DFT results

Calculations on HfMoO₅ [C2/m] (-0.8% [100] uniaxial strain) with PET-OMat-S (machine-learned potential) yield an atomic volume of 15 Å³ per atom.

Calculations on Al₄PbSi [R3m] with MACE-MPA-0 (machine-learned potential) (remark: doubtful: it relaxed to a cell whose proportions differ from the given one's by over 8%) yield a lowest Γ-point phonon frequency excluding acoustic modes (imaginary reported as negative) of 59.37 1/cm.